DFT results

BaPd6In6 [Immm] | DFT (r2SCAN) | mean Bader effective charge QB of Ba: 1.15 e | mean Bader effective charge QB of Pd: -0.55 e | mean Bader effective charge QB of In: 0.36 e
Ti2TaNb2B6 [Cmmm] | DFT (r2SCAN) | mean Bader effective charge QB of Ti: 1.36 e | mean Bader effective charge QB of Ta: 1.55 e | mean Bader effective charge QB of Nb: 0.96 e | mean Bader effective charge QB of B: -1.03 e
BaCu4F12 [Im-3m] | DFT (r2SCAN) | mean Bader effective charge QB of Ba: 1.71 e | mean Bader effective charge QB of Cu: 1.63 e | mean Bader effective charge QB of F: -0.69 e
Y6P5Br [C2/m] | DFT (r2SCAN) | mean Bader effective charge QB of Y: 1.80 e | mean Bader effective charge QB of P: -1.98 e | mean Bader effective charge QB of Br: -0.92 e
Ba2Mn2Bi2O [P6_3/mmc] | r2SCAN+rVV10 | mean Bader effective charge QB of Ba: 1.34 e | mean Bader effective charge QB of Mn: 0.78 e | mean Bader effective charge QB of Bi: -1.43 e | mean Bader effective charge QB of O: -1.39 e
CsCuZnTe2 [Cmme] | r2SCAN+rVV10 | mean Bader effective charge QB of Cs: 0.79 e | mean Bader effective charge QB of Cu: 0.14 e | mean Bader effective charge QB of Zn: 0.60 e | mean Bader effective charge QB of Te: -0.76 e
zircon LuVO4 | DFT (r2SCAN) | mean Bader effective charge QB of Lu: 2.29 e | mean Bader effective charge QB of V: 2.27 e | mean Bader effective charge QB of O: -1.14 e
ZrTa2NbB4 [Pmm2] | DFT (r2SCAN) | mean Bader effective charge QB of Zr: 1.49 e | mean Bader effective charge QB of Ta: 0.99 e | mean Bader effective charge QB of Nb: 1.10 e | mean Bader effective charge QB of B: -1.14 e
YAg3Pd4O12 [Im-3] | DFT (r2SCAN) | mean Bader effective charge QB of Ag: 1.09 e | mean Bader effective charge QB of Y: 2.30 e | mean Bader effective charge QB of Pd: 1.38 e | mean Bader effective charge QB of O: -0.92 e
ZrNiPt2 [P4/mmm] | DFT (r2SCAN) | mean Bader effective charge QB of Zr: 1.87 e | mean Bader effective charge QB of Ni: -0.05 e | mean Bader effective charge QB of Pt: -0.91 e
Sr2ZnF6 [P2_1/c] | DFT (r2SCAN) | mean Bader effective charge QB of Sr: 1.73 e | mean Bader effective charge QB of Zn: 1.47 e | mean Bader effective charge QB of F: -0.82 e
WFe14Al [P4/mmm] | DFT (r2SCAN) | mean Bader effective charge QB of W: 0.20 e | mean Bader effective charge QB of Fe: -0.11 e | mean Bader effective charge QB of Al: 1.33 e